DFT results

With LAK, we obtain for the N_O substitutional defect in the TaC(001)/m-HfO₂(001)/TaC(001) heterostructure (interface 1, m-HfO₂ side, 9.1 Å from the electrode's surface plane, site bonded to 3 Hf, 7.5×10¹³ /cm²) (remark: one site in one model) a defect charge state in electronic equilibrium with the electrode of -1 e, an electrons donated by the defect to the electrode (Bader) of -0.38 and a QTAIM atomic charge of N of -1.73 e.
Calculations on an O atom (bonded to 2 In, 1 Ga and 1 Zn at 1.92 to 2.18 Å) in a-InGaZnO₄ (low density, 5.53 g/cc) (defect-free, melt-quenched sample 2) with HSE06 on r²SCAN geometries (remark: such values missed their lab check; a learned potential made the glass) yield a ¹⁷O NMR quadrupolar coupling parameter C_Q of -2.60 MHz.
Calculations on SiH₂Cl₂ over a complete fcc-hollow H adlayer on Ru(0001) (0.99 intact molecules per nm²) with r²SCAN+rVV10 yield a net atoms-in-molecules (Bader) charge on the adsorbate of -0.01 e and a ΔΦ_ads of -0.19 eV.
Calculations on an H atom (neighbours Zn at 1.69 Å (which has 3 O), Zn at 1.76 Å (4 O); nearest O at 2.41 and 2.55 Å) at an O vacancy holding one H (charge 0; as H on metal; the missing O was bonded to 1 In and 2 Zn; nearest metals In at 1.7 Å, Zn at 2.2 Å, Zn at 2.5 Å, Zn at 2.6 Å and Zn at 3.1 Å) in a-InZnO (In:Zn = 1:5) with LAK on r²SCAN geometries (remark: a learned potential made the glass; this form is never the stable one in HSE06) yield a s-projected atomic spin population (PAW sphere) of 0.015 electrons.
Calculations on the reaction NH3* → NH2* + H* on Ir(111) precovered with 5.8 NH per nm² (1.03 nm² cell) with r²SCAN+rVV10//rev-vdW-DF2 (remark: the same calculation in rev-vdW-DF2 missed its lab check on clean surfaces' barriers) yield an activation energy from the adsorbed reactant of 1.11 eV, an Ea,rev (from separately adsorbed products) of 0.85 eV, an ETS relative to the gas-phase reactant of 0.28 eV and a coverage-induced shift of the transition-state energy from its clean-surface value, both relative to the gas phase of 0.35 eV.
Calculations on an In_Si-Siᵢ pair in Si (lowest formation energy configuration for each q) with HSE yield a minimum principal component of the elastic dipole tensor for q = 0 (positive = expansive) of 9.5 eV, a second-largest principal component of the elastic dipole tensor for charge state 0 (positive if the defect expands the lattice) of 9.7 eV and a maximum eigenvalue of the elastic dipole tensor Pij for q = 0 (positive = expansive) of 17.6 eV.
With r²SCAN, we obtain for In-site-doped InAs (F-43m) with 6.6×10²⁰ Be atoms per cm³ (3.7% of that sublattice) (non-SOC calculation, ordered array of charge-neutral dopants, undoped r2SCAN+rVV10 cell parameters) (remark: not checked against measurements) a root-mean-square matrix element for hole scattering by dopants, multiplied by the cell volume, at wavevector transfer 0.60 Å⁻¹ and 0.28 eV from the band edge of 5 eV Å³.
Calculations on a Ga dangling bond (backed by three N) near the interface of SiO2 on the polar faces of GaN (0.7 Å into the GaN from interface 1, the Ga face, (0001), of GaN against SiO2, total charge 0, reaction: Ga• + NH3 → Ga-NH2 + H) with HISS (remark: one path at one site in one model; the dangling bond's spin starts on another atom; the released atom ends up bonded, not free; not checked against measurements) yield an activation energy of the forward reaction of 1.38 eV, a reverse energy barrier of 0.07 eV and an energy of reaction (final minus initial state) of 1.31 eV.
Calculations on H atom elimination from TaH₂F upon gas-phase electron capture to leave the TaHF⁻ anion with ωB97M-V//ωB97X-D3(BJ) (remark: not checked against measurements) yield a thermodynamic energy threshold E_thr at 0 K of 2.18 eV.
Calculations on an isolated pair of neutral Li and Ag atoms (lowest electronic state found, head-on collision, by centre-of-mass energy) with scalar-relativistic MP2 (remark: not checked against measurements) yield a minimum interatomic separation R_min in a collision at 1 eV of 1.571 Å, a minimum interatomic separation R_min in a collision at 3 eV of 1.437 Å, a minimum interatomic separation R_min in a collision at 10 eV of 1.209 Å, a minimum interatomic separation R_min in a collision at 30 eV of 0.976 Å, a minimum interatomic separation R_min in a collision at 100 eV of 0.720 Å and a minimum interatomic separation R_min in a collision at 300 eV of 0.505 Å.
With ωB97M-V//r²SCAN+rVV10, we obtain for ethanoic acid adsorbed on the clean (110) face of InP (0.68 intact molecules per nm²) (remark: the same calculation in r2SCAN+rVV10 missed its lab check) an adsorption energy, defined as E(adsorbate/surface) − E(surface) − E(free adsorbate) of -1.14 eV.
With RPBE ΔSCF on r²SCAN+rVV10 geometries, we obtain for a Cl atom (bonded to Hf; one of 2 alike) of intact adsorbed HfCl4 on O-covered Mo(110) (0.50 ML, threefold sites, 2×1) (at a coverage of 0.89/nm²) (remark: not checked against measurements; at best metastable, as a reacted form is lower) a Cl 2p3/2 CLS vs. Hf-bonded Cl in gas-phase HfCl₄ (WF of the adsorbate-free surface added) of -2.47 eV.
With r²SCAN-D4//ωB97X-D3(BJ), we obtain for the gas-phase dissociation InCl2(OSiMe3) → InCl(OSiMe3) + Cl (remark: not checked against measurements) a ΔE_diss(0 K) of 3.69 eV.
With a mean-field microkinetic model on r²SCAN+rVV10//rev-vdW-DF2 (worse than guessing on published processes), we obtain for ABC-type thermal ALD of CoAl on Al/Co-terminated CoAl(110) (A = Co(Me-amd)2, B = AlI₃, C = H₂) (doses: 10 Pa for 2 s then 100 Pa for 10 s then 100 Pa for 10 s, with 5 s purges, Me-amd: N,N'-dimethylacetamidinate) (remark: this model missed its lab check; the model has no sink for the precursor's carbon, so any that stays limits growth; the precursor may be bound too weakly, as this method favours another spin; the slab's lower magnetic state isn't used; self-limited growth, off the film's composition, with solid AlN favoured) a net Al GPC at 300 °C of 0.030 atoms/nm² and a net Co GPC at 300 °C of 1.2 atoms/nm².
With DD-RSH-CAM, we obtain for La on Ge's site in GeSi3 in P-4m2 (an ordered alloy) a nearest-neighbor La-Si distance (charge state +1) of 2.85 Å, a La displacement from the ideal lattice site, charge state +1 of 1.09 Å, a nearest-neighbor La-Si distance (charge state 0) of 2.95 Å, a La displacement from the ideal lattice site, charge state 0 of 1.02 Å, a nearest-neighbor La-Si distance (charge state -1) of 2.82 Å and a La displacement from the ideal lattice site, charge state -1 of 1.07 Å.
With harmonic transition-state theory on rev-vdW-DF2, we obtain for the reaction iPr-dad* → 2 CH3CH(CH3)NCH* on Si-terminated CoSi2(111) (iPr-dad: 1,4-diisopropyl-1,4-diazabutadiene) (remark: this method missed its lab check on barriers) a log10 of the rate constant of the forward reaction in s⁻¹ at 200 °C of 4.2, a log10 of the rate constant of the forward reaction in s⁻¹ at 300 °C of 5.9, a log10 of the rate constant of the forward reaction in s⁻¹ at 400 °C of 7.0, a log10 of the site-normalized backward rate constant in s⁻¹ at unit coverages, 300 °C of 3.1 and a base-10 logarithm of the reactive sticking coefficient at 300 °C of 0.0.
Calculations on interstitial H in amorphous In-Zn oxide (In:Zn = 1:3) (charge +1, as a hydroxyl whose O is bonded to Zn at 1.96 Å, Zn at 2.10 Å, Zn at 2.13 Å, with the next O 1.93 Å from H) with r²SCAN (remark: a learned potential made the glass; this method's wavenumbers just missed their lab check) yield an O-H stretching frequency in the harmonic approximation of 3389 cm-1, an O–H bond length of 0.981 Å and a QB(H) of 0.59 e.
With r²SCAN+rVV10, we obtain for monoclinic (P21/c) Hf0.5Zr0.5O2 with W on 6.25% of the cation sites and compensating vacancies on 3.12% of the cation sites (stress-free, one quasi-random Zr15Hf14W2O64 cell) a ⟨ε^S⟩, static relative permittivity of 19.6, a lowest principal static κ at fixed strain of 15.9, a middle principal static relative permittivity at fixed strain of 20.9 and a maximum principal value of the clamped static dielectric tensor (constant strain) of 22.0.
Calculations on cyclo[CH(SiCl)CHCHCHCH]* → cyclo[CH(Si)CHCHCHCH]* + Cl* on Si-terminated C54-TiSi₂(111) with harmonic transition-state theory on optB88-vdW//rev-vdW-DF2 (remark: the same calculation in rev-vdW-DF2 missed its lab check on barriers) yield a log10 of the rate constant of the forward reaction in s⁻¹ at 200 °C of 3.3, a log10 of the rate constant of the forward reaction in s⁻¹ at 300 °C of 4.6, a log10 of the rate constant of the forward reaction in s⁻¹ at 400 °C of 5.5 and a log10 of the site-normalized backward rate constant in s⁻¹ at unit coverages, 300 °C of 8.5.
Calculations on polar orthorhombic ZrO₂ (space group 29) with a cation-site Ge fraction of 6.25% ((001)-oriented film at -3% biaxial strain, single Zr₃₀Ge₂O₆₄ special quasirandom structure, lowest unconstrained polarization-switching path found for 32 formula units) with r²SCAN+rVV10 yield a transition-state cell volume normalised by the number of cation sites of 32.53 Å³ and a calculated Eg (at the transition state) of 4.3 eV.
Calculations on Ir(CO) adsorbed on Si-terminated IrSi(011) (axes b < a < c) with optB88-vdW//rev-vdW-DF2 (remark: the same calculation in rev-vdW-DF2 missed its lab check) yield a formation energy relative to Ir(s), CH₄(g), H₂O(g) and H₂(g) of 1.35 eV.
With r²SCAN+rVV10, we obtain for HfCl4 adsorbed on a full inhibitor layer of CF3COOH (bound by CF3COOH + NH2* → C2O2F3* + NH3; 3.4 per nm²) on amorphous Si₃N₄ film surface with NH₂ and NH site densities of 4.3 and 4.3 nm⁻², respectively (1.16 nm² of surface per supercell) (remark: one patch of a glass that a learned potential made; the slab has a lower form) a d_min(Cl_molecule–H_surface) of 2.16 Å, a d_min(Hf_molecule–N_surface) of 2.39 Å, a d_min(Hf_molecule–O_inhibitor) of 2.22 Å, a Hf height of the precursor above the pristine layer's top heavy atom of -1.8 Å and a net charge of the adsorbed molecule by Bader charge analysis of -0.03 e.
With HSE06 (relaxed in HSE06), we obtain for O-vacancy defect in a-In-Ga-Zn-O of metal composition In:Ga:Zn = 5:1:6 (atomic) (simulation cell of 162 atoms, sample ID 2, Fermi level at the conduction band bottom, energies vs. ½O₂) (remark: a learned potential made the glass; not checked against measurements) a formation energy of the energetically most favourable site, charge 0 of 2.18 eV.
With a collision-limit estimate on r²SCAN-D4//PBE0-D3(BJ), we obtain for the gas-phase reaction CCl4 → CCl3 + Cl (remark: not checked against measurements) a common logarithm of an upper bound on the high-pressure-limit rate constant in s⁻¹ at 200 °C of -11.1, a common logarithm of an upper bound on the high-pressure-limit rate constant in s⁻¹ at 300 °C of -6.1 and a common logarithm of an upper bound on the high-pressure-limit rate constant in s⁻¹ at 400 °C of -2.5.
With HSE06 on r²SCAN geometries, we obtain for an O atom (bonded to 3 In and 1 Zn; 3.25 Å from the defect) at an O vacancy holding two H (charge +2; as one H on metal and a hydroxyl; the missing O was bonded to 3 In and 1 Ga; nearest metals Ga at 1.7 Å, In at 2.3 Å, In at 2.6 Å, In at 2.9 Å and In at 3.3 Å) in amorphous In-Ga-Zn oxide (In:Ga:Zn = 3:1:1) (remark: such values missed their lab check; a learned potential made the glass) a ¹⁷O NMR quadrupolar coupling parameter C_Q of -3.07 MHz.
With GGA-PBEsol, we obtain for the α-PbO₂-type polymorph of TiO₂ with 5 substitutional Hf (Ti site) per 8 TiO₂ units (single quasirandom configuration, fully relaxed at zero pressure) (remark: the same calculation in r2SCAN+rVV10 missed its lab check; these methods wrongly put other TiO2 phases below rutile; the α-PbO2-type cell's phonons weren't tested) an energy relative to rutile of -36.8 meV per formula unit.
With r²SCAN, we obtain for an O atom (bonded to 1 In and 2 Ga; 3.01 Å from the defect) at an O vacancy (charge 0; the missing O was bonded to 1 In, 1 Ga and 2 Zn; nearest metals Ga at 1.5 Å, Zn at 1.5 Å, Zn at 2.3 Å, In at 2.7 Å and Ga at 3.4 Å) in a-InGaZnO (In:Ga:Zn = 1:3:2) (remark: such values missed their lab check; a learned potential made the glass) a ¹⁷O NMR quadrupolar coupling parameter C_Q of 5.52 MHz and a η (EFG) of 0.39.
Calculations on the Mo-terminated A15 Mo3Si(001) / 2.8 O atoms per nm² / Mo2Si-terminated A15 Mo3Si(001) junction (listed from the bottom up, close-packed rows parallel) with PBEsol + Landauer transport (remark: the same calculation in r2SCAN missed its lab check on sharp joins of pure metals; an idealized interface) yield an areal resistance of 0.656 fΩ m², a mean electron reflection probability of 34.3 % and a Landauer G/A of 0.5228 ×10¹⁵ S/m².
With rev-vdW-DF2, we obtain for an ordered monolayer of the silanetriol C6H7F9O3Si (O-H* + R-Si(OH)3 → O-Si(OH)2R* + H2O, R = 1H,1H,2H,2H-perfluorohexyl) on hydroxylated α-quartz SiO₂(0001) (9.7 geminal silanols/nm²) (surface density 2.44 molecules per nm², 1 in each cell) (remark: this kind of calculation missed its lab check; such tilts were far too large; the silanes aren't cross-linked) a chain tilt θt away from the perpendicular to the surface of 59 degrees.
Calculations on a surface O atom (bonded to 2 Hf, and to C of the adsorbate; 0.9 Å below the adsorbate-free surface's top heavy atom) beside intact adsorbed butanal on OH-terminated m-HfO₂(1̄11) (terminal OH: 2.3 nm⁻², bridging OH: 2.3 nm⁻²) (at a coverage of 0.76/nm²) with PBEsol ΔSCF on r²SCAN+rVV10 geometries (remark: its lab check passed, but had no case like this; a bond of the surface opens) yield an EB(O 1s) (adsorbate-free surface E_vac = 0, calibrated to one experimental line) of 536.45 eV and an O 1s CLS relative to the substrate component of 1.10 eV.
With r²SCAN, we obtain for a Si dangling bond (backed by two Si and one O) near the interface of Al2O3/SiO2 on Si(001) (0.6 Å into the Si from interface 1, the upper (001) face of Si against SiO2) (remark: one site in one model; the same calculation in HSE06 failed its lab check) an effective correlation energy U_eff at charge state 0 of 0.94 eV.
Calculations on gaseous CHBr3⁻ (doublet, anion of: tribromomethane) with ωB97X-D3(BJ) yield a largest ∠Br–C–H of 111 degrees.